A Hf atom (bonded to 4 Cl, and to 5 Cu of the surface) of intact adsorbed HfCl4 on adsorbate-free Cu (100) facet (at a coverage of 0.99/nm²) was studied in r²SCAN ΔSCF on r²SCAN+rVV10 geometries (remark: not checked against measurements; less sure for a transition metal in a compound), where its shift in Hf 4f7/2 core ionisation energy (binding energy plus adsorbate-free surface work function) relative to hafnium attached to 4 Cl in HfCl<sub>4</sub> gas equals -3.73 eV, its initial-state Hf 4f7/2 binding energy shift (vs. Hf bound to 4 Cl in gaseous HfCl<sub>4</sub>, work function of the adsorbate-free surface added) equals -0.56 eV and its final-state (FS) term of the Hf 4f7/2 CLS (ref. Hf bound to 4 Cl in HfCl<sub>4</sub> gas, adsorbate-free surface WF added) equals -3.17 eV.
Within HSE06 ΔSCF on r²SCAN+rVV10 geometries, a surface Hf atom (bonded to 7 O; 2.0 Å below the adsorbate-free surface's top heavy atom) beside reacted HF (split into F (on Hf) and H (on O)) on hydroxylated monoclinic HfO<sub>2</sub>(-111) slab carrying 2.3 terminal OH groups, 2.3 bridging OH groups and 2.3 H<sub>2</sub>O molecules per square nanometer of surface (at a coverage of 0.76/nm²) (remark: its lab check passed, but had no case like this; other products may be lower; less sure for a transition metal in a compound) is found to have a Hf 4f7/2 relative binding energy (substrate line set to zero) of 0.30 eV.
A Hf atom (in C8H25HfN4; bonded to 4 N, and to 2 O of the surface) of reacted Hf(NMe2)4 (turned into C8H25HfN4 (with H from the slab, on In and O)) on hydroxylated cubic bixbyite In<sub>2</sub>O<sub>3</sub>(111) (3.4 bridging OH/nm²) (at a coverage of 0.56/nm²) was studied in HSE06 ΔSCF on r²SCAN+rVV10 geometries (remark: not checked against measurements; other products may be lower; less sure for a transition metal in a compound), where its XPS chemical shift of Hf 4f7/2 with respect to Hf bonded to 4 N in TDMAHf vapor equals -0.18 eV.
A Hf atom (in C11H22HfN3; bonded to 3 N and 5 C, and to N of the surface) of reacted HfCp(NMe2)3 (split into C11H22HfN3 (on N and Si) and H (on N)) on clean (0001) surface of β-Si<sub>3</sub>N<sub>4</sub> (at a coverage of 0.67/nm²) was studied in PBEsol ΔSCF on r²SCAN+rVV10 geometries (remark: not checked against measurements; the surface is metastable, as it has a lower form; other products may be lower; less sure for a transition metal in a compound), where its ΔE<sub>B</sub>(Hf 4f7/2) vs. gas-phase CpHf[N(CH3)2]3 (Hf bonded to 3 N and 5 C) equals 1.67 eV.